Q: What does r²SCAN give for PbMgSSe (space group Pmm2) (on the lattice of PbCdSSe)?
A: The ⟨d_NN⟩ is 2.653 Å and the ⟨d_NN⟩ (Mg site, 4-fold coordination) is 2.592 Å.